Computed values

| compound | system | functional | remark | result |
|---|---|---|---|---|
| excess Be atom in non-crystalline WN | optimized from starting points in the largest free-volume pockets, avg. over sites | PBEsol on r²SCAN geometries | the same calculation in r2SCAN missed its lab check; a learned potential made the glass; the glass settled further at some sites; single hops understate the barrier to diffusion | barrier of the easiest single hop 0.82 eV; solution energy at the easiest hop's saddle (against bulk Be) -0.10 eV |
| an extra Ir atom in amorphous WN | relaxed from the largest voids, mean over sites | r2SCAN | this method missed its lab check; a learned potential made the glass; the glass settled further at some sites; other atoms move most in some hops; single hops understate the barrier to diffusion | barrier of the easiest single hop 1.42 eV; solution energy at the easiest hop's saddle (against bulk Ir) 2.34 eV |
| excess Si atom in non-crystalline TaC | optimized from starting points in the largest free-volume pockets, avg. over sites | r2SCAN | this method missed its lab check; a learned potential made the glass; the glass settled further at some sites; single hops understate the barrier to diffusion | barrier of the easiest single hop 1.48 eV; solution energy at the easiest hop's saddle (against bulk Si) 1.69 eV |
| excess Cu atom in non-crystalline ZrB<sub>2</sub> | optimized from starting points in the largest free-volume pockets, avg. over sites | r2SCAN | this method missed its lab check; a learned potential made the glass; single hops understate the barrier to diffusion | barrier of the easiest single hop 1.86 eV; solution energy at the easiest hop's saddle (against bulk Cu) 1.98 eV |
| excess Rh atom in non-crystalline Ir<sub>45</sub>Ta<sub>55</sub> | optimized from starting points in the largest free-volume pockets, avg. over sites | PBEsol on r²SCAN geometries | the same calculation in r2SCAN missed its lab check; a learned potential made the glass; single hops understate the barrier to diffusion | barrier of the easiest single hop 1.47 eV |
| an extra Ru atom in amorphous W50Si20N30 | relaxed from the largest voids, mean over sites | RPBE on r²SCAN geometries | the same calculation in r2SCAN missed its lab check; a learned potential made the glass; single hops understate the barrier to diffusion | barrier of the easiest single hop 1.24 eV; solution energy at the easiest hop's saddle (against bulk Ru) 1.56 eV |
| excess Ru atom in non-crystalline Ti<sub>37</sub>Al<sub>27</sub>C<sub>36</sub> | optimized from starting points in the largest free-volume pockets, avg. over sites | RPBE on r²SCAN geometries | the same calculation in r2SCAN missed its lab check; a learned potential made the glass; the glass settled further at some sites; single hops understate the barrier to diffusion | barrier of the easiest single hop 0.93 eV; solution energy at the easiest hop's saddle (against bulk Ru) 0.06 eV |
| an extra Be atom in amorphous Ta36Si14N50 | relaxed from the largest voids, mean over sites | r2SCAN | this method missed its lab check; a learned potential made the glass; some hops end in hardly any well; the glass settled further at some sites; single hops understate the barrier to diffusion | barrier of the easiest single hop 0.92 eV; solution energy at the easiest hop's saddle (against bulk Be) 0.38 eV |
| excess Pt atom in non-crystalline TaN | optimized from starting points in the largest free-volume pockets, avg. over sites | PBEsol on r²SCAN geometries | the same calculation in r2SCAN missed its lab check; a learned potential made the glass; other atoms move most in some hops; single hops understate the barrier to diffusion | barrier of the easiest single hop 1.96 eV; solution energy at the easiest hop's saddle (against bulk Pt) 2.30 eV |
| excess Al atom in non-crystalline Cu<sub>50</sub>Zr<sub>50</sub> | optimized from starting points in the largest free-volume pockets, avg. over sites | PBEsol on r²SCAN geometries | the same calculation in r2SCAN missed its lab check; a learned potential made the glass; other atoms move most in some hops; single hops understate the barrier to diffusion | barrier of the easiest single hop 0.67 eV |
| excess Rh atom in non-crystalline Ru<sub>72</sub>B<sub>28</sub> | optimized from starting points in the largest free-volume pockets, avg. over sites | PBEsol on r²SCAN geometries | the same calculation in r2SCAN missed its lab check; a learned potential made the glass; other atoms move most in some hops; single hops understate the barrier to diffusion | barrier of the easiest single hop 1.60 eV |
| excess Ta atom in non-crystalline TaB<sub>2</sub> | optimized from starting points in the largest free-volume pockets, avg. over sites | r2SCAN | this method missed its lab check; a learned potential made the glass; single hops understate the barrier to diffusion | barrier of the easiest single hop 3.19 eV; solution energy at the easiest hop's saddle (against bulk Ta) 3.14 eV |
| excess In atom in non-crystalline Ta<sub>36</sub>Si<sub>14</sub>N<sub>50</sub> | optimized from starting points in the largest free-volume pockets, avg. over sites | RPBE on r²SCAN geometries | the same calculation in r2SCAN missed its lab check; a learned potential made the glass; other atoms move most in some hops; the glass settled further at some sites; single hops understate the barrier to diffusion | barrier of the easiest single hop 1.63 eV; solution energy at the easiest hop's saddle (against bulk In) 3.48 eV |
| excess In atom in non-crystalline Ta<sub>50</sub>Si<sub>20</sub>N<sub>30</sub> | optimized from starting points in the largest free-volume pockets, avg. over sites | r2SCAN | this method missed its lab check; a learned potential made the glass; the glass settled further at some sites; single hops understate the barrier to diffusion | barrier of the easiest single hop 2.09 eV; solution energy at the easiest hop's saddle (against bulk In) 3.73 eV |
| excess Ta atom in non-crystalline Ta<sub>50</sub>Si<sub>20</sub>N<sub>30</sub> | optimized from starting points in the largest free-volume pockets, avg. over sites | PBEsol on r²SCAN geometries | the same calculation in r2SCAN missed its lab check; a learned potential made the glass; other atoms move most in some hops; some hops don't start from their lowest state; single hops understate the barrier to diffusion | barrier of the easiest single hop 1.88 eV; solution energy at the easiest hop's saddle (against bulk Ta) 1.79 eV |
| excess Cu atom in non-crystalline Cu<sub>50</sub>Zr<sub>50</sub> | optimized from starting points in the largest free-volume pockets, avg. over sites | PBEsol on r²SCAN geometries | the same calculation in r2SCAN missed its lab check; a learned potential made the glass; other atoms move most in some hops; single hops understate the barrier to diffusion | barrier of the easiest single hop 0.73 eV |
| an extra Na atom in amorphous Ta50C25N25 | relaxed from the largest voids, mean over sites | PBEsol on r²SCAN geometries | the same calculation in r2SCAN missed its lab check; a learned potential made the glass; some hops end in hardly any well; the glass settled further at some sites; other atoms move most in some hops; single hops understate the barrier to diffusion | barrier of the easiest single hop 1.79 eV; solution energy at the easiest hop's saddle (against bulk Na) 3.09 eV |
| excess Au atom in non-crystalline Ta<sub>50</sub>C<sub>25</sub>N<sub>25</sub> | optimized from starting points in the largest free-volume pockets, avg. over sites | RPBE on r²SCAN geometries | the same calculation in r2SCAN missed its lab check; a learned potential made the glass; other atoms move most in some hops; single hops understate the barrier to diffusion | barrier of the easiest single hop 1.90 eV; solution energy at the easiest hop's saddle (against bulk Au) 3.40 eV |
| an extra Na atom in amorphous Ta4N5 | relaxed from the largest voids, mean over sites | r2SCAN | this method missed its lab check; a learned potential made the glass; the glass settled further at some sites; single hops understate the barrier to diffusion | barrier of the easiest single hop 2.06 eV; solution energy at the easiest hop's saddle (against bulk Na) 2.11 eV |
| an extra Si atom in amorphous Ru37Ta37N26 | relaxed from the largest voids, mean over sites | r2SCAN | this method missed its lab check; a learned potential made the glass; other atoms move most in some hops; single hops understate the barrier to diffusion | barrier of the easiest single hop 1.09 eV; solution energy at the easiest hop's saddle (against bulk Si) 1.66 eV |
| an extra B atom in amorphous Ti37Al27C36 | relaxed from the largest voids, mean over sites | PBEsol on r²SCAN geometries | the same calculation in r2SCAN missed its lab check; a learned potential made the glass; the glass settled further at some sites; single hops understate the barrier to diffusion | barrier of the easiest single hop 1.20 eV; solution energy at the easiest hop's saddle (against bulk B) 1.11 eV |
| excess Rh atom in non-crystalline TiB<sub>2</sub> | optimized from starting points in the largest free-volume pockets, avg. over sites | RPBE on r²SCAN geometries | the same calculation in r2SCAN missed its lab check; a learned potential made the glass; the glass settled further at some sites; single hops understate the barrier to diffusion | barrier of the easiest single hop 1.93 eV; solution energy at the easiest hop's saddle (against bulk Rh) 0.90 eV |
| excess La atom in non-crystalline TiN | optimized from starting points in the largest free-volume pockets, avg. over sites | RPBE on r²SCAN geometries | the same calculation in r2SCAN missed its lab check; a learned potential made the glass; single hops understate the barrier to diffusion | barrier of the easiest single hop 1.97 eV; solution energy at the easiest hop's saddle (against bulk La) 2.65 eV |
| excess Al atom in non-crystalline TiB<sub>2</sub> | optimized from starting points in the largest free-volume pockets, avg. over sites | RPBE on r²SCAN geometries | the same calculation in r2SCAN missed its lab check; a learned potential made the glass; the glass settled further at some sites; other atoms move most in some hops; single hops understate the barrier to diffusion | barrier of the easiest single hop 2.07 eV; solution energy at the easiest hop's saddle (against bulk Al) 1.99 eV |
| an extra Ti atom in amorphous W2N | relaxed from the largest voids, mean over sites | PBEsol on r²SCAN geometries | the same calculation in r2SCAN missed its lab check; a learned potential made the glass; other atoms move most in some hops; the glass settled further at some sites; a lower path may be missing; single hops understate the barrier to diffusion | barrier of the easiest single hop 2.00 eV; solution energy at the easiest hop's saddle (against bulk Ti) 0.06 eV |
| excess Ru atom in non-crystalline Ta<sub>36</sub>Si<sub>14</sub>N<sub>50</sub> | optimized from starting points in the largest free-volume pockets, avg. over sites | RPBE on r²SCAN geometries | the same calculation in r2SCAN missed its lab check; a learned potential made the glass; the glass settled further at some sites; single hops understate the barrier to diffusion | barrier of the easiest single hop 1.29 eV; solution energy at the easiest hop's saddle (against bulk Ru) 1.86 eV |
| excess Be atom in non-crystalline W<sub>2</sub>N | optimized from starting points in the largest free-volume pockets, avg. over sites | RPBE on r²SCAN geometries | the same calculation in r2SCAN missed its lab check; a learned potential made the glass; the glass settled further at some sites; single hops understate the barrier to diffusion | barrier of the easiest single hop 0.78 eV; solution energy at the easiest hop's saddle (against bulk Be) 0.48 eV |
| excess Zn atom in non-crystalline Ti<sub>42</sub>C<sub>17</sub>N<sub>41</sub> | optimized from starting points in the largest free-volume pockets, avg. over sites | PBEsol on r²SCAN geometries | the same calculation in r2SCAN missed its lab check; a learned potential made the glass; single hops understate the barrier to diffusion | barrier of the easiest single hop 0.80 eV; solution energy at the easiest hop's saddle (against bulk Zn) 1.09 eV |
| excess Sn atom in non-crystalline Ta<sub>36</sub>Si<sub>14</sub>N<sub>50</sub> | optimized from starting points in the largest free-volume pockets, avg. over sites | RPBE on r²SCAN geometries | the same calculation in r2SCAN missed its lab check; a learned potential made the glass; other atoms move most in some hops; the glass settled further at some sites; single hops understate the barrier to diffusion | barrier of the easiest single hop 2.20 eV; solution energy at the easiest hop's saddle (against bulk Sn) 4.16 eV |
| excess Re atom in non-crystalline Ti<sub>42</sub>C<sub>17</sub>N<sub>41</sub> | optimized from starting points in the largest free-volume pockets, avg. over sites | RPBE on r²SCAN geometries | the same calculation in r2SCAN missed its lab check; a learned potential made the glass; single hops understate the barrier to diffusion | barrier of the easiest single hop 1.14 eV; solution energy at the easiest hop's saddle (against bulk Re) 2.55 eV |
| excess Ta atom in non-crystalline Ti<sub>42</sub>C<sub>17</sub>N<sub>41</sub> | optimized from starting points in the largest free-volume pockets, avg. over sites | RPBE on r²SCAN geometries | the same calculation in r2SCAN missed its lab check; a learned potential made the glass; some hops don't start from their lowest state; single hops understate the barrier to diffusion | barrier of the easiest single hop 1.10 eV; solution energy at the easiest hop's saddle (against bulk Ta) 1.02 eV |
| excess Y atom in non-crystalline Ta<sub>2</sub>N | optimized from starting points in the largest free-volume pockets, avg. over sites | r2SCAN | this method missed its lab check; a learned potential made the glass; other atoms move most in some hops; some hops don't start from their lowest state; the glass settled further at some sites; single hops understate the barrier to diffusion | barrier of the easiest single hop 2.61 eV; solution energy at the easiest hop's saddle (against bulk Y) 2.78 eV |